We ran DFT-PBE on YInSiGeO7 in P1 and found that its electron effective mass is 0.40 electron masses.
We ran DFT-PBE on the neutral V_Ga defect (6-fold site) in monoclinic ScGaO3 in Cm (30-atom supercell, referenced to the pure elements) and found that its formation energy is 8.22 eV.
When orthorhombic Al2GaP3 in Cmc2_1 is calculated with PET-OMat-S (machine-learned potential), the volume is 20.9 Å³ per atom.
We ran DFT-PBEsol on hexagonal ThRhAl(10-10) surface in P-62m (18.4 Å thick film) and found that its surface energy is 1.66 J/m².
We ran PET-OMat-S (machine-learned potential) on a neutral Cd vacancy (site 5 of 5) in Mg3Cd5Se2Te6 in R3m (48-atom cell, from the pure elements) and found that its formation energy is 2.89 eV.
We ran DFT-PBEsol on monoclinic TiNbCN(010) surface in C2/m (4.6 Å thick film) and found that its theoretical band gap is 0.00 eV.
We ran AM05 on the neutral V_N defect (site 3 of 4) in monoclinic ordered In0.25Ga0.25Al0.5N in Pm (32-atom supercell, referenced to the pure elements) (remark: doubtful: it includes the strain energy of another functional's geometry) and found that its formation energy is 4.17 eV.
We ran DFT-PBEsol on Al4GaAsSb4 in Cm and found that its volume is 27.9 Å³ per atom.